Calculated properties

- amorphous Ga-Zn mixed oxide with a molar Ga-to-Zn ratio of 5:1, Ga atom (bonded to 5 O at 1.87 to 2.12 Å), quenched, defect-free, sample ID 5: LAK on r2SCAN geometries (remark: such values missed their lab check; a learned potential made the glass) nuclear quadrupole coupling constant C_Q of ⁷¹Ga -14.2 MHz
- amorphous Ga-Zn mixed oxide with a molar Ga-to-Zn ratio of 2:1, Ga atom (bonded to 4 O; 2.51 Å from the defect) at interstitial H (charge -1; as a hydroxyl; nearest metals Ga at 2.5 Å, Zn at 2.5 Å, Ga at 2.5 Å, Ga at 2.7 Å and Ga at 2.8 Å): r2SCAN (remark: such values missed their lab check; a learned potential made the glass; metals trap two of the electrons) nuclear quadrupole coupling constant C_Q of ⁷¹Ga -9.5 MHz, quadrupole asymmetry parameter η 0.62
- amorphous In-Ga mixed oxide with a molar In-to-Ga ratio of 1:5, Ga atom (bonded to 4 O; 3.06 Å from the defect) at interstitial H (charge +1; as a hydroxyl; nearest metals Ga at 2.4 Å, Ga at 2.5 Å, Ga at 2.9 Å, In at 3.0 Å and Ga at 3.1 Å): HSE06 on r2SCAN geometries (remark: such values missed their lab check; a learned potential made the glass; includes a lasting rearrangement of the glass) nuclear quadrupole coupling constant C_Q of ⁷¹Ga -20.7 MHz